compound & space group & system & theory & remark & result \\
\hline
HZO & Pc & F–C complex (FO–CO), polar orthorhombic phase, Hf and Zr in alternate (001) planes, charge 0, spin 1/2, on the O site with 1 Hf and 2 Zr at a mean 2.11 Å and the O site with 2 Hf and 2 Zr at a mean 2.19 Å, about C1 symmetry, nucleus: O with 2 Zr at 2.13 to 2.25 Å and 2 Hf at 2.15 to 2.25 Å, 2.55 Å from the atom with the most spin & DD-PBE0 on HSE06 geometries & this charge is never the stable one & a$_{iso}$(¹⁷O) -28.6 MHz; ¹⁷O dipolar hyperfine coupling T (A∥ = a$_{iso}$ + 2T) -9.23 MHz; eQV_zz/h at the ¹⁷O nucleus -1.18 MHz; Voronoi spin population of the atom 0.060 electrons \\
α-quartz silica & - & Ir at the Si position (IrSi), charge -2, spin 1/2, about C1 symmetry, nucleus: O with 1 Si at 1.58 Å and 1 Ir at 1.98 Å, 1.98 Å from the atom with the most spin & DFT-HSE06 & - & a$_{iso}$(¹⁷O) -7.02 MHz; ¹⁷O dipolar hyperfine coupling T (A∥ = a$_{iso}$ + 2T) -15.4 MHz; eQV_zz/h at the ¹⁷O nucleus -4.18 MHz; η$_{EFG}$ 0.77; Voronoi spin population of the atom 0.087 electrons; site-projected net spin of s character (PAW sphere) 0.001 electrons \\